Computed values

PBEsol predicts that O diffusion along the coincidence interface of Rh(111) with N-terminated wurtzite AlN(000-1) (matched at 4:3 surface cells, rotated by 30°, AlN strained by -0.1% and -0.1%) (remark: the same calculation in r2SCAN missed its lab check; an idealized interface; metastable, as the host can rebuild around the defect) has a migration barrier of the interstitial O (along [-101]) of 0.85 eV and a migration barrier of the interstitial O (along [1-21]) of 0.85 eV.

r2SCAN+rVV10 on r2SCAN geometries gives an excess Mo atom in non-crystalline GeSe (charge +2, Fermi level at mid-gap, mean over cells' lowest sites) (remark: not checked against measurements; a learned potential made the glass) a solution energy (against bulk Mo) of 0.69 eV and a solution energy (against a free Mo atom) of -5.30 eV.

r2SCAN predicts that a Ga atom (bonded to 4 O; 3.03 Å from the defect) at an O vacancy holding two H (charge 0; as two H on metals; the missing O was bonded to 1 In, 1 Ga and 1 Zn; nearest metals Ga at 1.8 Å, Zn at 1.9 Å, In at 2.2 Å, Ga at 3.2 Å and Ga at 3.5 Å) in amorphous In-Ga-Zn-O (In:Ga:Zn = 3:2:1) (remark: such values missed their lab check; a learned potential made the glass) has a quadrupole coupling C_Q of ⁷¹Ga of 21.1 MHz and a field-gradient asymmetry η of 0.34.

HSE06 predicts that a defect pair of Hf-site Y and O-site F in o-HfO2 in Pca21, no. 29 (in its lowest form at each charge) (remark: the supercell may bias an open shell's anisotropy; not checked against measurements) has a slope of the formation energy with tensile biaxial strain in the (001) plane (charge +1, Fermi level at the valence band top) of -115 meV/% and a slope of the formation energy with tensile strain under uniaxial stress along [100] (charge +1, Fermi level at the valence band top) of -22 meV/%.

HSE06 predicts that an O vacancy holding one H (charge 0; as H on metal; the missing O was bonded to 1 In and 2 Ga; nearest metals Ga at 1.7 Å, Ga at 1.9 Å, Ga at 3.0 Å, Ga at 3.2 Å and In at 3.3 Å) in indium gallium oxide (amorphous, 1 In per 2 Ga) (remark: not checked against measurements; a learned potential made the glass; it may ionize in a larger cell) has an energy relative to the mean of the two neighbouring charge states (positive if this form is never stable) of 0.72 eV.

RPBE//rev-vdW-DF2 predicts that HI decomposition (HI* → H* + I*) over Cl-modified Mo(110) with 8.9 Cl adatoms per nm² (1.12 nm² cell) (remark: the layer rearranges into a higher form than its reference, and a lower one may exist; the barrier may be too low, as DFT didn't follow the whole path; the reactant is unbound in this method, so this means little) has an activation barrier from the adsorbed reactant of 1.02 eV.

r2SCAN predicts that interstitial Ga in Ti2N in P42/mnm (remark: not checked against measurements) has a solution energy (against bulk Ga) of 3.94 eV.

r2SCAN with half a core hole predicts that an O atom (neighbours Ga at 1.89 Å (which has 5 O), Ga at 1.93 Å (5 O), In at 2.05 Å (5 O)) in indium gallium oxide (amorphous, 1 In per 5 Ga) (defect-free, quenched sample 3, rearranged to a lower form, 1 eV broadening, energy scale calibrated to ZnO's measured peak) (remark: not checked against measurements; a learned potential made the glass) has a peak cross-section of the O K-edge absorption (1st of 3 peaks) of 1.04 Mb, a peak cross-section of the O K-edge absorption (2nd of 3 peaks) of 1.19 Mb and a peak cross-section of the O K-edge absorption (3rd of 3 peaks) of 0.86 Mb.

r2SCAN predicts that an extra H atom at an interstitial site in an amorphous SiO2 stack between TaN(001) electrodes, O-enriched by 4.0 per nm² (3.2 Å inside the electrode from interface 1, 8.0×10¹³ per cm²) (remark: one site in one model; not checked against measurements) has a formation energy at the electrode's Fermi level (against H2 molecules) of 1.37 eV.

HSE06 predicts that tetragonal HfO2:Al,V (P42/nmc, 9.38% Al and 9.38% V relative to all cations) (stress-free, one quasi-random Hf26Al3V3O64 cell) (remark: not checked against measurements; the tetragonal cell is distorted, and is tetragonal only on average) has a shortest edge of the pseudocubic cell of 5.008 Å, a middle edge of the pseudocubic cell of 5.042 Å and a longest edge of the pseudocubic cell of 5.279 Å.

r2SCAN gives a defect pair of Hf-site Ga and O-site C in HfZrO4 in Pc, no. 7 (polar orthorhombic phase, Hf and Zr in alternate (001) planes, charge +1, at a 4-fold site of O, C1 symmetry, local vibrational mode: the highest of 2) a share of the mode's kinetic energy (on the defect's C) of 0.69, a share of the mode's kinetic energy (on an O 1.45 Å from the defect's C) of 0.21 and a share of the mode's kinetic energy (on an O 1.50 Å from the defect's C) of 0.07.

r2SCAN+rVV10 predicts that a shorted capacitor of polar (Pca21) ZrO2 (001) on Ti-ended TiN(111) and under Mo(110) (8 cation planes thick, rock-salt TiN and bcc Mo strained to fit the film, abrupt single-domain model, polarization counted from cubic fluorite, at the top electrode) (remark: this method missed its lab check; a band edge is near the Fermi level in r2SCAN+rVV10, so carriers may spill into the film; electrons in the film probably pin an interface's barrier; includes any change in the interface's bonding) has a change in the electron barrier on polarization switching (pointing away from the electrode minus toward it) of -0.17 eV.

r2SCAN-D4/SMD//B3LYP-D4 gives the aqueous oxidation of the Ge-Ge bond of Ge(OGeH3)2(GeH3)-GeH3 (a cluster model of germanium under its native oxide) by HO2⁻ (3 further explicit waters, etchant at 1 mol/L, multistep oxidation) (remark: this method missed its lab check; the vibrations don't confirm a saddle) a Gibbs energy of the first transition state relative to the separated reactants (Ge-O forms, 25 °C) of 28.5 kJ/mol.

BEEF-vdW on rescaled rev-vdW-DF2 geometries gives subsurface hydrogen occupying an interstitial position in Ru(10-11) (the most weakly bound atom of an adsorbed layer of 15.1 H atoms/nm² (10 per cell), with the others left on the surface, most stable site 2.15 to 4.3 Å deep) (remark: the same calculation in rev-vdW-DF2 missed its lab check on pure metals) an energy relative to H on the surface of 0.73 eV.

r2SCAN gives an O atom (bonded to 3 Ga; 2.23 Å from the defect) at an O vacancy holding one H (charge +1; as H on metal; the missing O was bonded to 3 Ga; nearest metals Ga at 1.9 Å, Ga at 2.0 Å, Ga at 2.3 Å, Ga at 3.4 Å and Ga at 3.4 Å) in amorphous Ga-Zn oxide (Ga:Zn = 5:1) (remark: not checked against measurements; a learned potential made the glass; without the cell's charged background, about 0.2 eV higher per unit of positive charge; with the core hole its sign may differ) an initial-state O 1s binding-energy shift (relative to its element's mean in the defect-free film) of 0.41 eV and an initial-state O 1s binding-energy shift (relative to the same atom without the defect) of 0.38 eV.

ωB97M-V//ωB97X-D3(BJ) predicts that Cl atom loss from gaseous BCl2(NC4H8) to form BCl(NC4H8) (ligand: pyrrolidino) (remark: not checked against measurements) has a bond dissociation energy at 0 K of 5.31 eV.

HSE06 gives Zr on Al's site in MgAl2O4 spinel in Fd-3m (remark: less sure for a partly filled d or f shell; the host's gap may be too narrow; this method missed its lab check) a transition level above valence band (+1/0) of 5.73 eV, a transition level below conduction band (+1/0) of 1.45 eV, a transition level above valence band (0/-1) of 6.69 eV and a transition level below conduction band (0/-1) of 0.49 eV.

r2SCAN+rVV10 on rev-vdW-DF2 geometries gives an ordered monolayer of the carboxylic acid C19H38O2 (R-COOH → RCOO* + H*, R = octadecyl, H* on a surface anion) on pristine (110) surface of rutile SnO2 (remark: not checked against measurements; sensitive to the slab's thickness; a small difference, which magnifies errors; at one density or more, not every molecule is bonded to the surface; at one density or more, protons moved, so the layer isn't quite the equation's product) a reaction energy per added molecule (on going from 3.11 to 4.66 per nm², negative if favourable) of -2.5 eV.

CCSD(T)//ωB97X-D3(BJ) predicts that the gas-phase dissociative ionization e⁻ + ZnCpCl → ZnCp⁺ + Cl + 2 e⁻ (remark: not checked against measurements) has a thermochemical threshold energy at 0 K of 11.89 eV.

PBE0-D3(BJ)//ωB97X-D3(BJ) gives the gas-phase dissociation Sb(NEtMe)2(OH) → Sb(NEtMe)(OH) + NEtMe (remark: not checked against measurements) a bond dissociation energy at 0 K of 2.29 eV.

HSE06 ΔSCF on r2SCAN+rVV10 geometries gives a surface N atom (bonded to 2 H and Si, and to Ti of the adsorbate; donating an H bond to N; level with the adsorbate-free surface's top heavy atom) beside intact adsorbed Ti(OMe)4 on β-Si3N4(0001) surface with 6.0 NH2 and 6.0 NH groups per nm² (coverage 0.67 per nm²) (remark: its lab check passed, but had no case like this) a core-level N 1s binding energy (from the vacuum level of the adsorbate-free surface, calibrated to one measured line) of 402.42 eV and a core-level N 1s binding-energy shift (relative to the substrate's own line) of 1.98 eV.

r2SCAN predicts that an In atom (bonded to 6 O; 2.65 Å from the defect) at interstitial H (charge -1; as H on metal; nearest metals In at 1.9 Å, In at 2.0 Å, In at 2.6 Å, In at 3.2 Å and In at 3.5 Å) in amorphous In-Zn oxide (In:Zn = 1:1) (remark: not checked against measurements; a learned potential made the glass; usually not the lowest form at this charge; without the cell's charged background, about 0.2 eV higher per unit of positive charge; with the core hole its sign may differ) has an initial-state In 1s binding-energy shift (relative to its element's mean in the defect-free film) of -0.04 eV and an initial-state In 1s binding-energy shift (relative to the same atom without the defect) of 0.03 eV.

r2SCAN ΔSCF on r2SCAN+rVV10 geometries predicts that an O atom (bonded to C, and to Y of the surface) of intact adsorbed HCOOH on bare bixbyite Y2O3(111) (coverage 0.52 per nm²) (remark: not checked against measurements; at best metastable, as a reacted form is lower) has a core-level O 1s binding-energy shift (relative to O bonded to C in gaseous HCOOH) of -3.53 eV, an initial-state part of the O 1s shift (relative to O bonded to C in gaseous HCOOH) of -1.58 eV and a final-state (screening) part of the O 1s shift (relative to O bonded to C in gaseous HCOOH) of -1.95 eV.

r2SCAN on rescaled RPBE geometries predicts that B trapped at a vacancy in Ni in Fm-3m (ferromagnetic) (remark: not checked against measurements; this functional tends to overestimate metals' moments) has a log10 of the vacancies per host atom needed to trap half of the B (100 °C) of -17.1, a log10 of the vacancies per host atom needed to trap half of the B (400 °C) of -10.4 and a log10 of the vacancies per host atom needed to trap half of the B (800 °C) of -7.2.

HSE06 predicts that Mo-site Rh in 3R-MoS2 has a highest stable charge of 1 e.

r2SCAN predicts that a Si dangling bond (backed by three Si, a centre of the Pb family) with added H near the interface of SiO2 on Si(001) (1.0 Å into the Si from interface 1) (remark: one site in one model; a lower structure may be missing; the same calculation in HSE06 missed its lab check) has a binding energy (positive if bound) relative to interstitial H 7.1 Å into the Si (Fermi level at the VBM of Si) of 2.22 eV, a binding energy (positive if bound) relative to interstitial H 7.1 Å into the Si (Fermi level at mid-gap of Si) of 2.60 eV and a binding energy (positive if bound) relative to interstitial H 7.1 Å into the Si (Fermi level at the CBM of Si) of 2.38 eV.

r2SCAN+rVV10 gives a single Zn adatom on α-quartz SiO2(0001) with 9.7 geminal silanols per nm² (remark: this method missed its lab check on barriers; the adatom is only metastable, as it can react with the surface) a hopping diffusion barrier in the easiest direction of 0.064 eV.

HSE06 predicts that a defect pair of Al-site Si and Al-site Ca in corundum (Al2O3) (charge +2, spin 1, about C1 symmetry, nucleus: Al with 6 O at 1.80 to 2.15 Å, 5.86 Å from the atom with the most spin) has a quadrupole coupling eQVzz/h of ²⁷Al of -7.06 MHz, a field-gradient asymmetry η of 0.86, a net spin on the atom (in its Voronoi cell) of -0.006 electrons, a net s spin on the atom (in its PAW sphere) of -0.003 electrons, a net p spin on the atom (in its PAW sphere) of -0.004 electrons and a net d spin on the atom (in its PAW sphere) of -0.001 electrons.

rev-vdW-DF2 predicts that the band of the bend of CH bonded to two C and Ir (mixed with the skeletal bend at CH bonded to two C and Ir; the 6th highest in wavenumber of 6 such; one mode per cell) at the reacting site after the step Pt(MeCp)Me3 → Pt(MeCp)Me2* + Me* on bare Ir(111) (1.0 nm² cell) (remark: such values missed their lab check in r2SCAN+rVV10; other bonds also changed, which the equation doesn't show; the product may have lower forms) has a harmonic wavenumber of 599 cm-1.

LDA predicts that perovskite-type CaTiO3 in which sodium replaces 1 of the calcium atoms and niobium replaces 1 of the titanium atoms in 8 formula units (one quasi-random cell, stress-free, space group P1, pseudocubic axes a ≤ b ≤ c) (remark: not checked against measurements) has a lattice constant a of 3.770 Å, a lattice constant b of 3.780 Å, a lattice constant c of 3.785 Å and a volume per formula unit of 53.93 Å³.

r2SCAN gives interstitial H in amorphous Sn-Zn oxide (Sn:Zn = 1:2) (remark: a learned potential made the glass; not checked against measurements; the RPA puts such levels lower in energy) a standard deviation over samples of the transition level (+1/-1, between each charge's most stable site, counting only the hydride at -1) of 0.10 eV.

ωB97X-D3(BJ) predicts that gaseous MgHCp has a dipole moment of 1.38 D.